Calculated properties

At the HSE06@PBE level, HgNa4P2 in R-3m (uniaxial strain ε = -0.75% along [0001]) shows a computed band gap of 1.60 eV. At the DD-RSH-CAM level, C4Cl6 in C2/m (at 1.5 GPa) shows a computed band gap of 7.54 eV. At the HSE06 hybrid DFT level, Ba4SiGe3 in Cm (uniaxial strain ε = +1.6% along [010]) shows a computed band gap of 0.00 eV. At the DFT (PBEsol) level, Ti5Co6Ta in Cmmm shows a computed band gap of 0.00 eV. According to HISS+SOC, BiInAuNi3 in P-6m2 (fixed Ni3CuInBi cell) has a computed band gap of 0.00 eV. At the HSE06 hybrid DFT level, alpha-trizinc diphosphide in P42/nmc shows a computed band gap of 1.20 eV. Experimentally, it has a band gap of 1.5 eV. At the HSE06 hybrid DFT level, SnZnCu2O4 in P-1 (C2/m site ordering) shows a computed band gap of 1.82 eV. At the vdW-DF2 level, Ge3Si2C3 in Fmm2 shows a computed band gap of 0.66 eV. According to PBEsol+DMFT, PdCu3Ca2Ge2P2 in C2 ((001) in-plane biaxial strain of +2.4%, no out-of-plane cell relaxation) has a computed band gap of 0.00 eV. At the rVV10 level, Sn4Zr4TiHf in P4/m shows a computed band gap of 0.00 eV. According to DFT (PBEsol), NiCo3Zr4Si4 in Pm (under +2.25% shear between [010] and [001]) has a computed band gap of 0.00 eV. At the SCAN+rVV10 level, Hf2InTe4 in P2/m (+3% uniaxial strain along [010], other dimensions held) shows a computed band gap of 0.00 eV. According to DFT (PBEsol), ZrMnY2S6 in R3 ((10-10) in-plane biaxial strain of +1.6%, no out-of-plane cell relaxation) has a computed band gap of 0.90 eV. According to PBEsol+D3(BJ), Ga4Al4Te3SeS4 in P3m1 has a computed band gap of 1.02 eV. At the HISS level, Cu3Se2 in R32 (at 16 GPa) shows a computed band gap of 0.00 eV. At the HSE06 hybrid DFT level, ZrTiPd2 in P4/mmm (-1% biaxial strain in the (001) plane) shows a computed band gap of 0.00 eV. At the r²SCAN-L level, D019 Ir3Mo shows a computed band gap of 0.00 eV. At the HSE06+D3 level, C6H12 in P21/c (at 3 GPa) shows a computed band gap of 8.39 eV. At the LAK level, Al4CuNi5 in P4/mmm shows a computed band gap of 0.00 eV. At the r2SCAN meta-GGA level, ZnFe4Ti in F-43m (biaxial ε∥ = +0.8%, (110) plane) (remark: doubtful) shows a computed band gap of 0.00 eV. At the optPBE-vdW level, RhIrV3 in I4mm shows a computed band gap of 0.00 eV. According to DFT (PBEsol), Ta3Co5 in Cmmm (-3.6% uniaxial strain along [010], other dimensions held) has a computed band gap of 0.00 eV. At the TASK level, Ta2Li2SeTe3 in P3m1 (at 1 GPa) shows a computed band gap of 0.93 eV. According to r2SCAN meta-GGA, MoZr2Ge2 in P4/mbm (biaxial ε∥ = +2%, (100) plane) has a computed band gap of 0.00 eV.